Computed values

When the reaction MoCl5 → MoCl4* + Cl* at a full inhibitor layer of pentanenitrile (bound by BuCN → C5H8N* + ½ H2; 2.6 per nm²) on clean (110) facet of Mo (1.54 nm² supercell) is calculated with rev-vdW-DF2//r2SCAN+rVV10 (remark: not checked against measurements; other bonds change too), the E(adsorbed products) − E(separated reactants) is -1.95 eV.

We ran ωB97M-V//r2SCAN+rVV10 on the reaction O-[C4H12NSi]* + HfCl4 → O-HfCl3* + [C4H12NSi]Cl at a full inhibitor layer of bis(dimethylamino)dimethylsilane (bound by SiMe2(NMe2)2 + H* → SiC4H12N* + C2H7N; 1.7 per nm²) on a-HfO2 (6.7 OH/nm²) (1.19 nm² supercell) (remark: not checked against measurements; one patch of a glass that a learned potential made) and found that its E(adsorbed products) − E(separated reactants) is -0.41 eV and its ΔEr for non-interacting reactants going to non-interacting products is 0.20 eV.

We ran r2SCAN+rVV10//rev-vdW-DF2 on the reaction Al(C2H5)(Cp)* → Al(C2H5)* + (Cp)* on Al-terminated Al3Ta(110) (remark: this method puts whole depositions too far uphill) and found that its surface reaction energy ΔE, each adsorbate in its own cell is 0.17 eV.

When the reaction C6H6* → cyclo[CCHCHCHCHCH]* + H* on Al-terminated Al3Ti(110) is calculated with optB88-vdW//rev-vdW-DF2 (remark: not checked against measurements), the surface reaction energy ΔE, each adsorbate in its own cell is 0.48 eV.

We ran rev-vdW-DF2 on the reaction Ru(EtCp)2* + O* → Ru(EtCp)* + cyclo[C(CH2CH3)(O)CHCHCHCH]* on Ru(0001) (remark: this method puts whole depositions too far uphill) and found that its surface reaction energy ΔE, each adsorbate in its own cell is -0.78 eV.

When the reaction O-H* + O-AlMeCl* → (O)2AlCl* + CH4 (later ligand exchange; following O-H* + AlMe2Cl → O-AlMeCl* + CH4; the grafted Al is bonded to one O and one OH of the surface) on a-SiO2 with 4.1 OH/nm² (1.45 nm² surface cell) is calculated with rev-vdW-DF2//r2SCAN+rVV10 (remark: not checked against measurements; one patch of a glass that a learned potential made), the ΔE_rxn (separated products) is 0.07 eV, the reaction energy to separated products at the most favourable site found is -0.23 eV, the ΔE(ads. products), pre-desorption reaction energy is -0.16 eV and the E_des of the gaseous product is 0.24 eV.

When SiBr2CH3* → SiBrCH3* + Br* on the Si-terminated tetragonal MoSi2(112) surface is calculated with optB88-vdW//rev-vdW-DF2 (remark: not checked against measurements), the surface reaction energy ΔE, each adsorbate in its own cell is -0.29 eV.

We ran HSE06-D3(BJ)//r2SCAN+rVV10 on the reaction Si-H* + SiH4 → Si-SiH3* + H2 on Si0.5Ge0.5(100)-(2×1), with one H on each dimer atom (1.22 nm² cell) (remark: not checked against measurements; one random arrangement of the alloy; other bonds change too) and found that its E(adsorbed products) − E(separated reactants) is -0.33 eV, its ΔEr for non-interacting reactants going to non-interacting products is -0.28 eV and its product desorption energy is 0.05 eV.

We ran rev-vdW-DF2 on the CCHCHCHO + O → CCHCHCO + OH reaction with all species adsorbed on W(110) (remark: not checked against measurements) and found that its surface reaction energy ΔE, each adsorbate in its own cell is 0.62 eV.

We ran r2SCAN+rVV10//rev-vdW-DF2 on SiH2OC(CF3)(CHC(CF3)(O))* → hfac* + SiH2* on Ir(111) (hfac: hexafluoroacetylacetonate) (remark: not checked against measurements; a pose with a barely broken bond is lower) and found that its surface reaction energy ΔE, each adsorbate in its own cell is 0.14 eV.

We ran r2SCAN+rVV10//rev-vdW-DF2 on SiI2OH* → SiIOH* + I* on the Si-terminated tetragonal WSi2(112) surface (remark: not checked against measurements) and found that its surface reaction energy ΔE, each adsorbate in its own cell is -0.39 eV.

We ran optB88-vdW//r2SCAN+rVV10 on the reaction [C4H7O]* + MoCl5 → Cl* + [C4H7O]MoCl4* at a full inhibitor layer of butanal (bound by butanal → C4H7O* + ½ H2; 5.6 per nm²), less one molecule per cell, on clean TiN(100) (1.78 nm² supercell) (remark: not checked against measurements; in the adsorbed product the ligand only bridges to the surface; other bonds change too) and found that its E(adsorbed products) − E(separated reactants) is -3.09 eV.